DFT results

PBEsol+SOC run on orthorhombic B3C2Gd2 (Cmmm, No. 65) finished: electronic density of states near the Fermi level (within about 0.2 eV) = 0.327 states/eV per atom, maximum site-projected spin moment = 6.758 μB, largest single-atom μ_orb (magnitude) = 0.024 μB
EAM (force field) run on tetragonal Zr2AuAg intermetallic (P4/mmm, No. 123), (110) surface plane, 4.3 Å thick film finished: surface energy per unit area = 1.35 J/m2